Simulation summary

With r2SCAN+rVV10, we obtain for a ferroelectric Pca2_1 Hf0.5Zr0.5O2(001) film sandwiched between Mo(110) electrodes under short-circuit conditions (8 cation planes thick, ordered alloy, bcc Mo strained to fit the film, abrupt single-domain model, polarization counted from cubic fluorite, with Ta in place of the metal of the electrode's first plane at its top interface, polarized toward the top interface, at the interface that the polarization points toward) (remark: not checked against measurements; the film reconstructed here) an interfacial O–Ta contact density (O in the film, Ta in the electrode) of 13.9 per nm², a shortest O(film)–Ta(electrode) distance of 2.04 Å, a mean interfacial bond length between film O and electrode Ta of 2.18 Å, an interfacial Zr–Ta contact density (Zr in the film, Ta in the electrode) of 15.1 per nm², a shortest Zr(film)–Ta(electrode) distance of 2.88 Å and a mean interfacial bond length between film Zr and electrode Ta of 3.31 Å.